ordered Ag3Ta0.5Nb0.5Te4 (P-4m2)
functional: r2SCAN+rVV10
basal-plane hole effective mass: 0.59 m_e
hole effective mass along [001]: 0.57 m_e

CdPdCl4 (P21/c)
functional: r2SCAN+rVV10
b-axis hole effective mass: 1.4 m_e
hole effective mass at 12° from the normal to the bc plane: 3.9 m_e
hole band mass in a direction inclined at 12° to [001]: 15 m_e

CaV2O6·4H2O (P-1)
functional: r2SCAN
m*_h,a: 1.3 m_e
hole band mass in a direction inclined at 10° to [001]: 30 m_e

RbBi2(SeO3)F5 (P21/c)
functional: r2SCAN
b-axis hole effective mass: 0.71 m_e
hole effective mass along [001]: 0.75 m_e
m*_h,a: 4.4 m_e

C9H17NO3 (P21)
functional: r2SCAN+rVV10
b-axis hole effective mass: 10 m_e
hole effective mass m_h* at 14° from [100]: 20 m_e

delafossite AgGaO2 (R-3m)
functional: r2SCAN
basal-plane hole effective mass: 0.93 m_e
hole effective mass along [001]: 1.1 m_e

NaGe(CO3)(PO4) (P21/m)
functional: r2SCAN
hole effective mass at 8° from the c* axis: 22 m_e
b-axis hole effective mass: 24 m_e

Ag2Cr3NbS8 (P2/m)
functional: r2SCAN
hole effective mass m_h* at 7° from [100]: 0.24 m_e
hole effective mass at 7° from the c* axis: 0.73 m_e
b-axis hole effective mass: 0.85 m_e